First-principles data

Ti5CN4 (Immm), (010) surface, 6.4 Å film by r2SCAN meta-GGA (remark: doubtful: it includes the strain energy of another functional's geometry) → γ_surf 1.5 J/m²
beta-PbO (Pbcm) by MACE-MPA-0+D3(BJ) (machine-learned potential) → enthalpy of formation -1.3 eV/atom [experiment: formation enthalpy -1.126 eV/atom (massicot (yellow), 298.15 K)]
ordered PtSeTe0.75S0.25 (P3m1, trigonal) by PET-OMat-S (machine-learned potential) (remark: doubtful: it includes the strain energy of another functional's geometry) → E_mix (ref. PtSeTe and PtSeS, both P3m1) 10.07 meV atom⁻¹
ordered MgS0.5Se0.5 (R3m, rhombohedral), Cd_{Mg} (next to 3 S and 1 Se), 1 out of 14 by r2SCAN meta-GGA → energy of substitution 1.6 eV
ordered Cd0.6Zn0.4S0.8Se0.2 (Cm, monoclinic), Vac_{S}[0] (site 2 of 4), pure-element reservoirs, 30-atom supercell by SevenNet-l3i5 (machine-learned potential) → defect formation energy 3.1 eV
SeS2 (C2) by PBE+D3(BJ) → mean interatomic distance between sulfur and its 2 nearest neighbouring atoms 2.173 Å, mean interatomic distance between selenium and its 2 nearest neighbouring atoms 2.273 Å
Mn3ZnS4 (Pm-3m) by DFT-LDA → DOS within ~0.4 eV of EF 0.623 states/eV per atom, spin polarisation near the Fermi level -34.26 %, polycrystalline shear modulus in the Voigt-Reuss-Hill approximation 50.52 GPa, VRH Young's modulus 128.4 GPa, highest Γ-point phonon frequency of the simulation cell 314.3 cm^-1, largest local magnetic moment (spin contribution) 3.390 μB
TiSi (010) surface (Cmmm, orthorhombic), slab thickness = 10.3 Å by DFT (PBE) → work function Φ 3.6 eV
beta-Si3N4 (0001) surface, slab thickness = 5.9 Å by HSE06@PBE → computed band-gap energy 3.6 eV [experiment: bulk Si3N4 (amorphous): band gap 5.0 eV (298 K)]
Pt2Bi3Sb (R-3, rhombohedral), Al_{Sb}, 1 out of 4 by DFT (PBEsol) → DOS within ~0.4 eV of EF 0.407 states/eV per atom
CuAlTi2O6 (R3, rhombohedral) by HSE06 hybrid DFT → computed band-gap energy 2.2 eV
InAl2N3, (11-20) film, about 10 Å thick (on the ordered crystal's own axes) by HSE06@PBE → electron affinity (EA) 3.9 eV